{"compound": "(0001) face of beta-Si3N4 carrying 6.0 NH2 sites and 6.0 NH sites per nm²", "system": "band of the Si-N stretch of NH2 bonded to Si (mixed with the Si-N stretch of NH2 bonded to Hf and Si; 2 modes per cell) at the reacting site before the step N-HfCl2(NH2)* + NH3 → N-HfCl(NH2)2* + HCl (earlier: HfCl4 binds at N-H and loses Cl as HCl, then NH3 replaces the grafted group's Cl with NH2, releasing HCl), 1.5 nm² cell", "method": "r²SCAN+rVV10", "mean length of the stretching bonds [Å]": 1.738, "Cartesian force constant between the bond's two atoms (along the bond) [eV/Å²]": 18.5}
{"compound": "hydroxylated (101) face of α-cristobalite SiO2 with 4.9 OH nm⁻² present as single silanols", "system": "band of the In-O stretch of O bonded to Hf and In (one mode per cell) at the reacting site after the step Hf-O-H* + InMe3 → Hf-O-InMe2* + CH4 (earlier: HfCl4 binds at O-H and loses Cl as HCl, then H2O replaces the grafted group's Cl with OH, releasing HCl (three times)), 1.6 nm² cell", "method": "r²SCAN+rVV10", "remark": "the product may have lower forms", "mean length of the stretching bonds [Å]": 2.150, "Cartesian force constant between the bond's two atoms (along the bond) [eV/Å²]": 6.5}
{"compound": "Si(110) surface with all other sites capped by H", "system": "band of the antisymmetric B-H stretch of BH2 bonded to two Ge (one mode per cell) at the reacting site after the step B2H6(g) → BH3* + BH3(g) (at two bonded surface atoms (bare Ge and bare Ge)), 1.3 nm² cell", "method": "rev-vdW-DF2", "remark": "the product may have lower forms", "mean length of the stretching bonds [Å]": 1.200}
{"compound": "hydroxyl-covered (0001) face of alpha-Al2O3 with 15.3 bridged OH groups/nm²", "system": "band of the symmetric Si-C stretch of CH3 bonded to Si (one mode per cell) at the reacting site after the step O-H* + SiMe2(NMe2)2 → O-SiMe2(NMe2)* + HNMe2, 1.4 nm² cell", "method": "DFT-PBEsol", "remark": "the product may have lower forms", "mean length of the stretching bonds [Å]": 1.877}
{"compound": "bare Ru(0001)", "system": "band of the Ru-O stretch of O bonded to Mo and Ru (the lower in wavenumber of 2 such; one mode per cell) at the reacting site before the step MoO2Cl* → MoO2* + Cl* (earlier: MoO2Cl2 dissociates at its bond to Cl), 1.0 nm² cell", "method": "rev-vdW-DF2", "mean length of the stretching bonds [Å]": 2.087}
{"compound": "amorphous InGaZnO4 with 6.9 OH per nm²", "system": "band of the W-F stretch of F bonded to W (mixed with the W-O stretch of OH bonded to Ga and W; skeletal bend at W bonded to five F and two O; the 3rd highest in wavenumber of 3 such; one mode per cell) at the reacting site before the step O-WF5* + H2O → O-WF4(OH)* + HF (earlier: WF6 binds at O-H and loses F as HF), 1.2 nm² cell", "method": "r²SCAN+rVV10", "remark": "one small patch, and a learned potential made the glass", "mean length of the stretching bonds [Å]": 1.920, "Cartesian force constant between the bond's two atoms (along the bond) [eV/Å²]": 16.3, "share of the named motion in the band [%]": 30}
{"compound": "Mo(110) with no preadsorbed species", "system": "band of the symmetric C-H stretch of CH3 bonded to three Mo (one mode per cell) at the reacting site after the step GaMe3 → GaMe2* + Me*, 1.1 nm² cell", "method": "r²SCAN+rVV10", "remark": "the product may have lower forms", "mean length of the stretching bonds [Å]": 1.122, "Cartesian force constant between the bond's two atoms (along the bond) [eV/Å²]": 23.3}